compound & symmetry & case & method & remark & anisotropic ¹⁸³W hyperfine coupling constant b (A∥ = a + 2b) [MHz] \\
\hline
monoclinic HfO$_{2}$ & P2$_{1}$/c, monoclinic & complex formed by C replacing O and W replacing Hf, charge +1, spin 1/2, on the O site with 4 Hf at a mean 2.20 Å, about C1 symmetry, nucleus: W with 6 O at 1.89 to 2.25 Å and 1 C at 1.91 Å, part of the defect, 1.91 Å from the atom with the most spin & DD-PBE0 on HSE06 geometries & transition-metal guests' couplings missed their lab check; this charge is never the stable one; the isotropic part lacks core polarization & 3.36 \\
rutile TiO$_{2}$ & - & W replacing Ti, charge 0, spin 1, about Cs symmetry, nucleus: W with 6 O at 1.87 to 1.99 Å, part of the defect, 3.61 Å from the atom with the most spin & PBEsol on HSE06 geometries & transition-metal guests' couplings missed their lab check; the orbital term is left out, and may be large; the isotropic part lacks core polarization & -9.05 \\